{"formula": "Zn₃SrS₄", "sg": "I4̄2m", "xc": "r²SCAN+rVV10", "heat of formation [eV atom⁻¹]": -1.19}
{"formula": "lithium tungsten oxide (Li₂WO₄)", "sg": "I4̄2d", "xc": "r²SCAN", "heat of formation [eV atom⁻¹]": -2.40, "measured": "Li2WO4 (trigonal, R-3): formation enthalpy -1604 kJ/mol, or -2.375 eV/atom"}
{"formula": "monoclinic lanthanum cobalt manganese oxide", "xc": "HSE", "heat of formation [eV atom⁻¹]": -2.69}
{"formula": "CdLa₂As₂P₂", "sg": "P2₁", "xc": "r²SCAN", "heat of formation [eV atom⁻¹]": -1.08}
{"formula": "barium ozonide (BaO₆)", "sg": "P4₁2₁2", "xc": "r²SCAN", "heat of formation [eV atom⁻¹]": -0.73}
{"formula": "Bi₁₃O₂₀", "sg": "I23", "xc": "r²SCAN", "heat of formation [eV atom⁻¹]": -1.25}
{"formula": "SrRh", "sg": "I41/amd", "xc": "r²SCAN", "heat of formation [eV atom⁻¹]": -0.24}
{"formula": "FeRbO₃", "sg": "Pnma", "xc": "r²SCAN", "heat of formation [eV atom⁻¹]": -1.40}
{"formula": "Zr₂CI₂", "sg": "P3̄m1", "xc": "r²SCAN+rVV10", "heat of formation [eV atom⁻¹]": -1.07}
{"formula": "Li2HgSnTe4", "sg": "I-42m", "xc": "r²SCAN+rVV10", "heat of formation [eV atom⁻¹]": -0.55}
{"formula": "Ga₂Ba₃N₄", "sg": "Pnna", "xc": "r²SCAN+rVV10", "heat of formation [eV atom⁻¹]": -0.79}
{"formula": "Ca2HfO4", "sg": "Pmc21", "xc": "r²SCAN", "heat of formation [eV atom⁻¹]": -3.48}